Computed values

hydroxylated monoclinic HfO2(-111), with 2.3 terminal OH and 2.3 bridging OH per nm², then modified (added HF: 6.1 per nm²), recoil ejection of H2O from the surface, kick along the outward normal to the group H2O as a whole, which has no covalent bonds to the surface and whose O is outermost, 1.31 nm² cell at 0 K, one trajectory after a recoil of 0.8847 eV
functional: r2SCAN molecular dynamics
remark: may be off, as the trajectory didn't conserve energy well
net rise of the H2O over the first 17.8 fs: 0.53 Å
net rise of the H2O over the first 37.3 fs: 1.02 Å
net rise of the H2O over the first 61.3 fs: 1.52 Å
net rise of the H2O over the first 91.3 fs: 2.02 Å